DFT results

| compound | case | theory | remark | Arrhenius activation energy of the reaction from the adsorbed state (250 °C) [eV] | log10 of the rate constant of the reaction from the adsorbed state in s⁻¹ (250 °C) | log10 of the reverse rate constant in s⁻¹ (250 °C) | log10 of the forward rate per site in s⁻¹, ignoring the reverse reaction (250 °C) |
|---|---|---|---|---|---|---|---|
| a-SiO2 slab with 4.1 surface OH per nm² | reaction O-H* + Ru(tmm)(CO)3 → O-Ru(CO)3(tmm·H)* (Ru(tmm)(CO)3 = tricarbonyl(trimethylenemethane)ruthenium) at a full inhibitor layer of trimethoxy(phenyl)silane (bound by SiPh(OMe)3 + H* → SiC8H11O2* + CH4O; 2.1 per nm²), 1.45 nm² cell, gas at 10 Pa | transition-state theory on HSE06-D3(BJ)//r²SCAN+rVV10 | not checked against measurements; one patch of a glass that a learned potential made; the slab has a lower form; with estimated vibrations | 1.74 | -4.9 | 4.6 | -12.7 |